optB88-vdW//rev-vdW-DF2 gives the dissociation of adsorbed H$_{2}$O$_{2}$ into 2 adsorbed OH on Rh(111) with 9.9 preadsorbed CO per nm² (1.01 nm² cell) (remark: the same calculation in rev-vdW-DF2 missed its lab check on clean surfaces' barriers) an activation energy (E$_{a}$) relative to the adsorbed reactant state of 0.16 eV and a reverse activation energy relative to the separately adsorbed products of 2.37 eV.
rev-vdW-DF2 gives the ligand-dissociation step Ir(CF$_{3}$C(O)CC(CF$_{3}$)O)* ⟶ Ir* + CF$_{3}$C(O)CC(CF$_{3}$)O* at the Ir(100) surface (remark: this method missed its lab check) an activation energy (E$_{a}$) relative to the adsorbed reactant state of 0.97 eV.
r2SCAN+rVV10//rev-vdW-DF2 gives the reaction MoCp(NO)* → Mo(Cp)* + NO* on Mo(111) (remark: the same calculation in rev-vdW-DF2 missed its lab check; only an estimate, as no saddle converged) an activation energy (E$_{a}$) relative to the adsorbed reactant state of 0.35 eV.
r2SCAN+rVV10//rev-vdW-DF2 gives HCOOH(ads) → COOH(ads) + H(ads) on Ru(10$\bar{1}$5) at a PhEt precoverage of 1.8 nm⁻² (1.69 nm² cell, PhEt: ethylbenzene) (remark: the same calculation in rev-vdW-DF2 missed its lab check on clean surfaces' barriers; an adsorbed state may be short-lived; the saddle is mainly another motion than the bond's breaking) an activation energy (E$_{a}$) relative to the adsorbed reactant state of 0.23 eV.
optB88-vdW//rev-vdW-DF2 gives the reaction SiH$_{2}$I$_{2}$* → SiH$_{2}$I* + I* on Ni/Si-terminated NiSi(111) with 1.9 dmap (1-dimethylamino-2-propoxide) per nm² preadsorbed (1.54 nm² cell, dmap: 1-dimethylamino-2-propoxide) (remark: the same calculation in rev-vdW-DF2 missed its lab check on clean surfaces' barriers; the layer has a lower arrangement that the search missed) an activation energy (E$_{a}$) relative to the adsorbed reactant state of 0.21 eV, a reverse activation energy relative to the separately adsorbed products of 1.76 eV and a transition-state level on the energy profile, with the gas-phase reactant as zero of -0.82 eV.
rev-vdW-DF2 gives dissociation of adsorbed RuH$_{2}$(PF$_{3}$)$_{4}$ into RuH(PF$_{3}$)$_{4}$* and H* on Al-terminated RuAl(100) bearing 2.5 CH$_{3}$ per nm² (1.61 nm² cell) (remark: this method missed its lab check on clean surfaces' barriers; an adsorbed state may be short-lived; only an estimate, as no saddle converged) an activation energy (E$_{a}$) relative to the adsorbed reactant state of 0.08 eV.
rev-vdW-DF2 gives CH$_{2}$CHCH_ads → CHCHCH_ads + H_ads on aluminum-terminated NiAl(100) (remark: this method missed its lab check) an activation energy (E$_{a}$) relative to the adsorbed reactant state of 0.88 eV.